Calculated properties

gaseous RuCpH⁻, doublet, anion of: (cyclopentadienyl)hydridoruthenium / ωB97X-D3(BJ) (remark: a ground state's spin is unsure) / minimum Ru–C distance between central atom and ligand 2.131 Å / maximum centre-to-ligand Ru–C distance 2.280 Å / Ru–H interatomic distance (central atom to ligand) 1.726 Å / angle at Ru between the Cp ring center and H 139 °
gas-phase EI fragmentation IrO₂I₂ + e⁻ → [IrOI₂]⁺ + O + 2e⁻ / B2GP-PLYP-D3(BJ)//ωB97X-D3(BJ) (remark: not checked against measurements; spin-contaminated; a ground state's spin is unsure) / 0 K thermochemical threshold energy 11.87 eV
the reaction MoOCl3* + H* → MoOCl2* + HCl* on Mo(110) / r2SCAN+rVV10//rev-vdW-DF2 (remark: this method puts whole depositions too far uphill) / reaction energy E_rxn, non-interacting separate adsorbates 2.39 eV
interstitial C near the interface of SiO₂ with the ±c faces of 4H-SiC, 0.9 Å deep in a-SiO₂ on C-face 4H-SiC (0001̄), interface 2, bonded to 2 O and 1 Si in charge state +1, to 2 O and 2 Si in charge state -2 / HISS (remark: one site in one model; shallow levels aren't counted; includes a wider rearrangement of the stack) / stable charge state q for all Fermi levels in the 4H-SiC gap 0.00 e
hexagonal GaN, Ca on the Ga site, M_tot = 1 μ_B at q = 0, M_tot = 0 μ_B at q = -1 / HSE06 / ε(0/−) − Ev 0.49 eV / Ec − ε(0/−) 2.72 eV [experiment: GaN (P63mc): defect level above the valence band = 169 meV (for Ca, acceptor, ion-implanted, approximate), defect level above the valence band = 169 meV, or 0.169 eV (for Ca, acceptor)]
Si(100)-(2×1) surface with every surface dimer terminated by one H per atom, 1.18 nm² supercell / HSE06//r2SCAN+rVV10 / energy of the highest occupied electronic state in the slab's upper half, with the vacuum level at zero -5.46 eV / lowest unoccupied state in the upper half of the slab, referenced to the vacuum level -3.59 eV
cubic MgO (#225), pair made of a vacancy on the O sublattice and Cl on the O site, in the most stable geometry along its diffusion pathway / HSE06 (remark: a rival form or path lies close; not checked against measurements) / V_rel (q = +3, EF = VBM) 23.1 Å^3 / ΔV_rel (q = +3, EF = EC) 54.1 Å^3
amorphous SiOCN with 11% H (modelled as Si40O40N18C10H14), one H2 molecule, at one cell's bottleneck, in a ring of 8 Si, 2 C, 1 N and 5 O atoms, centred 2.1 Å from the nearest atom of the undisturbed glass, closest contact H to O 2.16 Å, at the transition state / r2SCAN+rVV10 (remark: the glass is a bond-switching model) / largest harmonic wavenumber of the guest species with the host immobilized 4380 cm⁻¹ / rigid-host harmonic frequency ω of guest mode 2 (in descending order of frequency) 700 cm⁻¹ / 3rd largest harmonic wavenumber of the guest species with the host immobilized 400 cm⁻¹ / 4th highest harmonic frequency from the guest-only partial Hessian 340 cm⁻¹ / 5th highest harmonic frequency from the guest-only partial Hessian 250 cm⁻¹
monoclinic HfZrO₄ (#7), oxygen divacancy, polar orthorhombic phase, Hf and Zr in alternate (001) planes, charge -1, spin 1/2, on the O site with 2 Hf and 2 Zr at a mean 2.19 Å and the O site with 2 Hf and 2 Zr at a mean 2.19 Å, about C1 symmetry, nucleus: Zr with 5 O at 2.12 to 2.28 Å, with the most spin / r2SCAN on HSE06 geometries (remark: hardly checked against measurements for such a metal; this charge is never the stable one; much of the isotropic part may be the PAW potential's error; the isotropic part is numerically unsure by about 3 MHz; the orbital term is left out, and may be large; the isotropic part lacks core polarization; in a test radical the isotropic part was over 25% off the all-electron value) / ⁹¹Zr isotropic hyperfine coupling constant 23.9 MHz
NH₂/NH-terminated β-Si₃N₄(0001) with 6.0 NH₂ nm⁻² and 6.0 NH nm⁻², Al atom (bonded to C and 2 Cl, and to N of the surface) of intact adsorbed AlMeCl2, adsorption density 0.67 nm⁻² / PBEsol ΔSCF on r2SCAN+rVV10 geometries (remark: its lab check passed, but had no case like this; its calibration, in a metal, may not carry over) / Al 2p3/2 XPS peak position on a binding-energy scale zeroed at the adsorbate-free surface's vacuum level and calibrated with one measured line 77.82 eV
gas-phase dissociative ionization e⁻ + IrCp(thf) → IrCp⁺ + THF + 2 e⁻, thf: tetrahydrofuran / r2SCAN-D4//ωB97X-D3(BJ) (remark: not checked against measurements; a ground state's spin is unsure) / 0 K thermochemical threshold energy 7.83 eV
initially bare Al(111), after adsorbing 3.6 I per nm², 0.83 nm² cell / r2SCAN+rVV10 (remark: from a provisional projection) / pre-modification mean ICOHP of the Al-Al back bonds that survive, at surface Al that becomes bonded to 1 added I -1.97 eV / final-state average ICOHP of the unbroken back bonds to Al of surface Al atoms having 1 added I neighbours -1.83 eV
gas-phase reaction AlH2Br → AlBr + H2 / r2SCAN+rVV10//PBE0-D3(BJ) (remark: not checked against measurements) / reaction enthalpy ΔrH at T = 298 K 79.3 kJ mol⁻¹
the reaction CCHCH(O)CC* → CCCHO* + CHC* on Ru(10-15) / harmonic transition-state theory on r2SCAN+rVV10//rev-vdW-DF2 (remark: the same calculation in rev-vdW-DF2 missed its lab check on barriers) / log10(kf/s⁻¹) at 200 °C 3.2 / log10(kf/s⁻¹) at 300 °C 5.1 / log10(kf/s⁻¹) at 400 °C 6.5 / lg(k_rev/s⁻¹) at 300 °C, site-normalised, unit coverages -3.6
reaction Zr(N(CH3)2)* → Zr(CH3NCH2)* + H* on Si-terminated ZrSi2(021) (axes c < a < b) / harmonic transition-state theory on optB88-vdW//rev-vdW-DF2 (remark: the same calculation in rev-vdW-DF2 missed its lab check on barriers; the barrier may be too low, as DFT didn't follow the whole path) / log10(kf/s⁻¹) at 200 °C 3.2 / log10(kf/s⁻¹) at 300 °C 4.7 / log10(kf/s⁻¹) at 400 °C 5.9 / lg(k_rev/s⁻¹) at 300 °C, site-normalised, unit coverages 7.3
SiOₓ (amorphous, x = 1.5, cell formula Si₄₄O₆₆), reaction Si-O + HF → Si-F + H-O of one molecule with one Si-O bond, single 1.65 Å Si-O bond singled out for a low TS, attacked Si center bearing 3 O and 1 Si, outgoing O attached to 2 Si with its other bond 136° from the one that breaks / r2SCAN on r2SCAN+rVV10 geometries (remark: not checked against measurements; the glass is a bond-switching model) / energy of the molecular precursor state relative to the gas-phase molecule plus the empty glass -0.29 eV